Calculated properties

Within r2SCAN+rVV10, a 4-layer stack of BN in Ab Ba Ab Ba stacking (anion positions in capital letters, lowest atomic plane first) is found to have an interlayer gap d between layers 1 and 2 from the bottom, measured between facing atomic planes of 3.286 angstrom, an interlayer gap d between layers 2 and 3 from the bottom, measured between facing atomic planes of 3.272 angstrom and an interlayer gap d between layers 3 and 4 from the bottom, measured between facing atomic planes of 3.286 angstrom.

Within rev-vdW-DF2, 5L WSe₂ (AbA BaB AcA BaB AbA) (anion positions in capital letters, lowest atomic plane first) (remark: not checked against measurements) is found to have an interlayer gap d between layers 1 and 2 from the bottom, measured between facing atomic planes of 3.177 angstrom, an interlayer gap d between layers 2 and 3 from the bottom, measured between facing atomic planes of 3.186 angstrom, an interlayer gap d between layers 3 and 4 from the bottom, measured between facing atomic planes of 3.186 angstrom and an interlayer gap d between layers 4 and 5 from the bottom, measured between facing atomic planes of 3.177 angstrom.

a stack of MoSe2, WSe2 and WSe2 (bottom to top) in AbA CaC BcB stacking (registry given bottom first, anions in caps, strained to a shared lattice constant a) was studied in optB86b-vdW (remark: not checked against measurements), where its interlayer gap d between layers 1 and 2 from the bottom, measured between facing atomic planes equals 3.178 angstrom and its interlayer gap d between layers 2 and 3 from the bottom, measured between facing atomic planes equals 3.198 angstrom.

a 5-layer stack of H-MoTe2 in AbA BcB CaC AbA BcB stacking (anion positions in capital letters, lowest atomic plane first) was studied in rev-vdW-DF2 (remark: not checked against measurements), where its interlayer gap d between layers 1 and 2 from the bottom, measured between facing atomic planes equals 3.438 angstrom, its interlayer gap d between layers 2 and 3 from the bottom, measured between facing atomic planes equals 3.440 angstrom, its interlayer gap d between layers 3 and 4 from the bottom, measured between facing atomic planes equals 3.440 angstrom and its interlayer gap d between layers 4 and 5 from the bottom, measured between facing atomic planes equals 3.439 angstrom.

a 5-layer stack of MoS2 in AbA CaC BcB CaC AbA stacking (anion positions in capital letters, lowest atomic plane first) was studied in LDA (remark: not checked against measurements), where its interlayer gap d between layers 1 and 2 from the bottom, measured between facing atomic planes equals 2.890 angstrom, its interlayer gap d between layers 2 and 3 from the bottom, measured between facing atomic planes equals 2.900 angstrom, its interlayer gap d between layers 3 and 4 from the bottom, measured between facing atomic planes equals 2.900 angstrom and its interlayer gap d between layers 4 and 5 from the bottom, measured between facing atomic planes equals 2.890 angstrom.

a trilayer with MoS₂ (AbA) at the bottom, MoS₂ (BaB) in the middle and WS₂ (AbA) on top (registry given bottom first, anions in caps, strained to a shared lattice constant a) was studied in r2SCAN+rVV10 (remark: not checked against measurements), where its interlayer gap d between layers 1 and 2 from the bottom, measured between facing atomic planes equals 3.118 angstrom and its interlayer gap d between layers 2 and 3 from the bottom, measured between facing atomic planes equals 3.126 angstrom.

a 3-layer stack of InSe in AbbA BccB CbbC stacking (anion positions in capital letters, lowest atomic plane first) was studied in LDA (remark: not checked against measurements), where its interlayer gap d between layers 1 and 2 from the bottom, measured between facing atomic planes equals 2.868 angstrom and its interlayer gap d between layers 2 and 3 from the bottom, measured between facing atomic planes equals 2.948 angstrom.

a 5-layer stack of WS2 in AbA BcB AbA BcB CaC stacking (anion positions in capital letters, lowest atomic plane first) was studied in optB86b-vdW (remark: not checked against measurements), where its interlayer gap d between layers 1 and 2 from the bottom, measured between facing atomic planes equals 3.067 angstrom, its interlayer gap d between layers 2 and 3 from the bottom, measured between facing atomic planes equals 3.066 angstrom, its interlayer gap d between layers 3 and 4 from the bottom, measured between facing atomic planes equals 3.066 angstrom and its interlayer gap d between layers 4 and 5 from the bottom, measured between facing atomic planes equals 3.067 angstrom.

Within r2SCAN+rVV10, 4-layer MoSe₂ with AbA CaC AbA BcB stacking (anion positions in capital letters, lowest atomic plane first) is found to have an interlayer gap d between layers 1 and 2 from the bottom, measured between facing atomic planes of 3.253 angstrom, an interlayer gap d between layers 2 and 3 from the bottom, measured between facing atomic planes of 3.246 angstrom and an interlayer gap d between layers 3 and 4 from the bottom, measured between facing atomic planes of 3.254 angstrom.